DFT results

According to SCAN+rVV10, the (100) Zn2IrTi surface (#11) (9.9 Å thick film) has a calculated energy gap of 0.00 eV. At the r2SCAN meta-GGA level, a 2D form of VHfS2Se2 (#6) (number of layers: 1) shows a calculated energy gap of 0.00 eV. According to optB88-vdW, HfZr2S2TeSe3 (Cm) (remark: doubtful: the gap is so narrow that the bands may be crossed or inverted) has a calculated energy gap of 0.11 eV. At the r2SCAN+SOC level, AgAuZr2 (#99) shows a calculated energy gap of 0.00 eV. According to AM05, the (100) surface of CsTiSeS2 (P-1) (10.8 Å film) has a calculated energy gap of 0.96 eV. At the DFT (PBEsol) level, Y3Al2N5 (Immm) shows a calculated energy gap of 0.51 eV. At the DFT-LDA level, the (10-10) wurtzite InN surface (#186) (12.3 Å thick film) shows a calculated energy gap of 0.19 eV. In the lab, bulk InN (wurtzite, P63mc) shows a band gap of 0.7 eV (298 K, approximate). At the DFT (PBEsol) level, Bi4In2Ba3 (#12) shows a calculated energy gap of 0.00 eV. At the HSE06 hybrid DFT level, the (001) NiVGe surface (#62) (3.5 Å thick film) shows a calculated energy gap of 0.00 eV. At the r2SCAN+rVV10 level, MnCuCs2I3Cl3 (#42) shows a calculated energy gap of 0.45 eV. At the DFT (PBEsol) level, the (010) surface of SrSbO2Cl (P21/m) (12.5 Å film) shows a calculated energy gap of 3.18 eV. At the DFT-LDA level, a (100) film of CaNiCN (about 9 Å thick (on the ordered crystal's own axes)) shows a calculated energy gap of 0.00 eV. At the HSE06 hybrid DFT level, the (010) surface of IrNi5 (Amm2) (7.6 Å film) shows a calculated energy gap of 0.00 eV. According to HSEsol, the (11-20) CsGeSbBr6 surface (#149) (7.2 Å thick film) has a calculated energy gap of 3.53 eV. According to vdW-DF2, MgSc2Pd3 (P4/mmm) has a calculated energy gap of 0.00 eV. According to r2SCAN meta-GGA, Ni5Pt2Fe2 (#12) has a calculated energy gap of 0.00 eV. At the r2SCAN meta-GGA level, the (110) AlAg2La8 surface (#12) (9.8 Å thick film) shows a calculated energy gap of 0.00 eV. According to HSE06 hybrid DFT, the (11-20) ZnLaAsN surface (#160) (7.9 Å thick film) has a calculated energy gap of 0.00 eV. According to HSE06 hybrid DFT, the (0001) SnMgP surface (#166) (9.1 Å thick film) has a calculated energy gap of 0.76 eV. At the optPBE-vdW level, Ta2PtTe5Se (#8) shows a calculated energy gap of 0.00 eV. At the vdW-DF2 level, RuV7 (#139) shows a calculated energy gap of 0.00 eV. At the HSE06+D3(BJ) level, a 2D form of PtSn4S10 (#12) (2-layer) (remark: doubtful: differences from other cells or methods may come from unequal k-meshes, smearings or other settings) shows a calculated energy gap of 2.42 eV. At the HSE06 hybrid DFT level, a (110) film of Ti2ZnGe3 (about 8 Å thick (on the ordered crystal's own axes), with Mn for the outermost Ti) shows a calculated energy gap of 0.00 eV. According to DFT (PBEsol), the (100) surface of ScGeTe (P4/nmm) (5.7 Å film) has a calculated energy gap of 0.00 eV. At the HSE06 hybrid DFT level, the (11-20) SnYCsCl6 surface (#149) (7.2 Å thick film) shows a calculated energy gap of 4.95 eV. At the rSCAN level, Ca3PClI2 (#123) shows a calculated energy gap of 1.80 eV. At the HSE06 hybrid DFT level, a (0001) surface slab of Ni3Ta (thickness of about 13 Å, with substitution of the outermost Ni by Fe) shows a calculated energy gap of 0.00 eV. At the GAM level, the (010) InPt2Sr2 surface (#15) (5.9 Å thick film) shows a calculated energy gap of 0.00 eV. At the HSE06 hybrid DFT level, the (10-10) Sn6PtSr2 surface (#164) (11.6 Å thick film) shows a calculated energy gap of 0.00 eV. According to HSE06 hybrid DFT, InNb4B2P (#187) has a calculated energy gap of 0.00 eV. According to HSE06 hybrid DFT, the (11-20) ordered Mg0.25Cd0.5Hg0.25Te surface (#156) (9.2 Å thick film) has a calculated energy gap of 2.23 eV. According to HSE06 hybrid DFT, InCdRbCl6 (#149) has a calculated energy gap of 5.01 eV.